Calculated properties

1. ZrTiSnSe₆, free-standing 2D crystal, strained -1.2% along both in-plane axes: GGA-PBE E_vac − E_VBM 5.58 eV
2. O3-NaCrO₂: LDA net magnetization 0.75 Bohr magnetons per atom
3. InAl2GaO6 in R3: GW (G₀W₀@PBEsol) calculated Eg 5.20 eV
4. ordered Mg₀.₅Zn₀.₅O in Cmmm, (001) in-plane biaxial strain of -1.6%: PET-OMAD-S (machine-learned potential) lowest zone-center optical phonon frequency (negative if imaginary) 62.74 cm-1
5. InP, shear strain of +3.6% between the [110] and [001] directions: GFN1-xTB (tight binding) lowest zone-center optical phonon frequency (negative if imaginary) 329.1 cm-1
6. Hf₂SnSiO₈ in I4̄m2: r²SCAN electron effective mass 0.58 mₑ
7. Ti₃Hf₂C₂N₃ in Cm, (010) in-plane biaxial strain of -1.5%: GGA-PBEsol N(E) within ~0.2 eV of EF 0.302 states/eV per atom, E_strained − E_unstrained 8.980 meV/atom, mean biaxial stress (tension positive) -9.177 GPa
8. ordered AgCl₀.₂₅I₀.₇₅ in P3m1: MACE-MPA-0+D3(BJ) (machine-learned potential) volume 29.6 Å^3/atom
9. BaSnHf2O6 in P4/mmm, at 5 GPa: GGA-PBE (remark: doubtful) orientationally averaged effective hole mass (harmonic average) 0.882 mₑ
10. Pb₂HfZrO₆ in I4mm: MACE-MPA-0 (machine-learned potential) formation energy -2.65 eV/atom
11. Mn₂Au in I4/mmm: GGA-PBEsol (remark: not the ground state) net magnetization 2.25 Bohr magnetons per atom
12. SiO₂ in I4₁/amd: GW (G₀W₀@PBE) calculated Eg 8.97 eV [lab value: SiO2 (hexagonal, P3121): band gap 8.9 eV (direct)]
13. Sr₂SbNbO₆ in Pmm2: MACE-MPA-0 (machine-learned potential) (remark: without LO-TO splitting) highest Γ-point phonon frequency 791 cm-1
14. ordered Ga₀.₅Al₀.₅Bi in P3m1, (0001) biaxial strain, ε∥ = +3%, ε⊥ = 0: WC (remark: doubtful) N(E) within ~0.2 eV of EF 0.058 states/eV per atom
15. HfTiN in Cmmm, uniaxial [100] strain of -1.5%, laterally clamped: r²SCAN N(E) within ~0.2 eV of EF 0.423 states/eV per atom, E_strained − E_unstrained 3.869 meV/atom, axial stress under uniaxial loading (tensile positive) -5.976 GPa
16. TiGeC₂ in P6₃mc, (0001) in-plane biaxial strain of -0.8%: GGA-PBEsol calculated minimum vertical band gap 1.193 eV
17. Ta₂W₂C₃N in Fmm2: MACE-MPA-0 (machine-learned potential) lowest zone-center optical phonon frequency (negative if imaginary) 116.8 cm-1
18. RbVCl3 in P63/mmc, +2.25% biaxial strain in the (0001) plane: LDA (remark: without LO-TO splitting) highest Γ-point phonon frequency 341 cm-1
19. Sr₂HfZrO₆ in P4/mmm: GGA-PBEsol electron effective mass 0.48 mₑ
20. CaMg₂As₂ in P3̄m1, (0001) in-plane biaxial strain of +1.6%: PBE+D4 (remark: doubtful: the cell isn't fully relaxed; without LO-TO splitting) highest Γ-point phonon frequency 254 cm-1
21. La₂AlGaSe₆ in P4/mmm: GGA-PBEsol N(E) within ~0.2 eV of EF 0.259 states/eV per atom
22. BiInSb₂Te₆, free-standing 2D crystal, strained +2.4% along both in-plane axes: PBE+D3(BJ) (remark: doubtful) E_vac − E_VBM 5.10 eV
23. TiBiI in P3m1, at 1 GPa: LDA N(E) within ~0.2 eV of EF 1.191 states/eV per atom, avg. Fermi velocity vF 1.724 10⁵ m/s
24. L10 FePd in P4/mmm, at a pressure of 10 GPa: r²SCAN net magnetization 1.73 Bohr magnetons per atom [lab value: FePd (disordered fcc, Fm-3m) at ambient pressure: saturation moment per atom 1.5 μB (298 K, atomically disordered)]